Simulation summary

We ran PET-MAD-S 1.6 (machine-learned potential) on tetragonal MgSc3Pt2 (P4/mmm) and found that its lowest zone-centre optic mode frequency (negative when imaginary) is 64.45 cm⁻¹. We ran MACE-MPA-0 (machine-learned potential) on trigonal SrScAu2Ga2 (P-3m1) and found that its lowest zone-centre optic mode frequency (negative when imaginary) is 54.25 cm⁻¹. We ran DFT-r2SCAN on InAl2BN4 (P-42m) (+3.6% uniaxial strain along [001]) and found that its lowest zone-centre optic mode frequency (negative when imaginary) is 210.8 cm⁻¹, its lattice thermal conductivity at room temperature, averaged over x, y and z is 32.85 W/m·K, its lattice contribution to the thermal conductivity normal to the c axis at room temperature is 34.92 W/m·K, its lattice thermal conductivity κL along c at room temperature is 28.70 W/m·K and its lattice thermal conductivity (κxx + κyy + κzz)/3 at room temperature with one isotope per element is 33.07 W/m·K. When tetragonal Na2CdCl2Br2 (I4/mmm) is calculated with DFT-HSE06, the lowest zone-centre optic mode frequency (negative when imaginary) is -83.65 cm⁻¹. We ran MACE-MPA-0 (machine-learned potential) on trigonal AcCuTeO6 (P312) and found that its lowest zone-centre optic mode frequency (negative when imaginary) is 93.43 cm⁻¹. When CN6O (Pnma) is calculated with HSE06+D3(BJ), the lowest zone-centre optic mode frequency (negative when imaginary) is 17.79 cm⁻¹. We ran r2SCAN+rVV10 on Pt2SSe2Te (P3m1) and found that its lowest zone-centre optic mode frequency (negative when imaginary) is 24.58 cm⁻¹. When tetragonal Zr2N (P4_2/mnm) is calculated with SevenNet-0 (machine-learned potential), the lowest zone-centre optic mode frequency (negative when imaginary) is 97.91 cm⁻¹. We ran DFT-PBEsol on Ba2ScRuO6 (Fm-3m) (remark: not the ground state) and found that its lowest zone-centre optic mode frequency (negative when imaginary) is 116.4 cm⁻¹. When kesterite copper cadmium germanium selenide is calculated with DFT-r2SCAN, the lowest zone-centre optic mode frequency (negative when imaginary) is 52.69 cm⁻¹. We ran rVV10 on monoclinic PtNiS4 (C2/m) and found that its lowest zone-centre optic mode frequency (negative when imaginary) is 126.2 cm⁻¹. When Mg2Pb4TeSSe4 (C2/m) is calculated with DFT-PBEsol, the lowest zone-centre optic mode frequency (negative when imaginary) is 31.28 cm⁻¹. When cubic Rb2NaHgF6 (Fm-3m) is calculated with DFT-HSE06, the lowest zone-centre optic mode frequency (negative when imaginary) is -476.6 cm⁻¹. When monoclinic AgSr2LaSe4 (P2/m) is calculated with DFT-PBEsol, the lowest zone-centre optic mode frequency (negative when imaginary) is -25.95 cm⁻¹. We ran PET-OMat-S (machine-learned potential) on W3Rh (Fm-3m) and found that its lowest zone-centre optic mode frequency (negative when imaginary) is -51.62 cm⁻¹. We ran SevenNet-0 (machine-learned potential) on orthorhombic In3SbS2 (Immm) (at 0.5 GPa) (remark: doubtful: it relaxed to a cell whose proportions differ from the given one's by over 8%) and found that its lowest zone-centre optic mode frequency (negative when imaginary) is -85.97 cm⁻¹. When orthorhombic ZrSiGe2O8 (Immm) (at 5 GPa) is calculated with DFT-r2SCAN, the lowest zone-centre optic mode frequency (negative when imaginary) is -159.8 cm⁻¹. We ran DFT-HSE06 on monoclinic Pd2Ag3 (C2/m) and found that its lowest zone-centre optic mode frequency (negative when imaginary) is 111.4 cm⁻¹. When AcAgOSe (P4/nmm) is calculated with DFT-PBEsol, the lowest zone-centre optic mode frequency (negative when imaginary) is 46.68 cm⁻¹. When orthorhombic HgCd3Te4 (Amm2) is calculated with LDA+SOC, the lowest zone-centre optic mode frequency (negative when imaginary) is 23.35 cm⁻¹. When monoclinic Ba3SrC8 (C2) (+3.6% shear strain between [100] and [010]) is calculated with PET-OMAD-S+D3(BJ) (machine-learned potential), the lowest zone-centre optic mode frequency (negative when imaginary) is 45.90 cm⁻¹. We ran DFT-PBEsol on cubic W6PtAl (Pm-3) and found that its lowest zone-centre optic mode frequency (negative when imaginary) is 106.3 cm⁻¹, its e-ph coupling constant is 0.287 and its average distance an electron travels between collisions at room temperature is 7.179 nm. We ran DFT-r2SCAN on monoclinic CsRbH2S2 (Pm) (-0.75% biaxial strain in the (100) plane) and found that its lowest zone-centre optic mode frequency (negative when imaginary) is 25.64 cm⁻¹. When trigonal LaSn2 (P-3m1) (on the lattice of SrSn2) is calculated with PET-MAD-S 1.6 (machine-learned potential), the lowest zone-centre optic mode frequency (negative when imaginary) is 61.11 cm⁻¹. We ran DFT-PBEsol on tetragonal Sr2BaIn (P4mm) (on the lattice of Sr2BaAl) and found that its lowest zone-centre optic mode frequency (negative when imaginary) is 52.54 cm⁻¹. When orthorhombic MnNiO2 (Cmmm) (at 8 GPa) is calculated with DFT-r2SCAN, the lowest zone-centre optic mode frequency (negative when imaginary) is 136.2 cm⁻¹. We ran PET-OMAD-S (machine-learned potential) on damiaoite (PtIn2) (+2.4% biaxial strain in the (111) plane) and found that its lowest zone-centre optic mode frequency (negative when imaginary) is 124.7 cm⁻¹. When cubic copper(I) tetrathiophosphate (P-43m) is calculated with DFT-HSE06, the lowest zone-centre optic mode frequency (negative when imaginary) is 69.70 cm⁻¹. We ran PET-OMAD-S (machine-learned potential) on rhombohedral Al7P3Bi2Sb2 (R3m) and found that its lowest zone-centre optic mode frequency (negative when imaginary) is 26.21 cm⁻¹. We ran DFT-PBEsol on CuPt-ordered InAlP2 (-3% biaxial strain in the (0001) plane) and found that its lowest zone-centre optic mode frequency (negative when imaginary) is 70.50 cm⁻¹, its lattice thermal conductivity at room temperature, averaged over x, y and z is 33.69 W/m·K, its lattice contribution to the thermal conductivity normal to the c axis at room temperature is 36.21 W/m·K, its lattice thermal conductivity κL along c at room temperature is 28.65 W/m·K and its lattice thermal conductivity (κxx + κyy + κzz)/3 at room temperature with one isotope per element is 33.80 W/m·K. When trigonal Re2SSeTe2 (P3m1) is calculated with rVV10, the lowest zone-centre optic mode frequency (negative when imaginary) is 21.65 cm⁻¹. When Ta2CrFe (Fm-3m) (+1% biaxial strain in the (001) plane) is calculated with DFT-PBEsol, the lowest zone-centre optic mode frequency (negative when imaginary) is 164.0 cm⁻¹.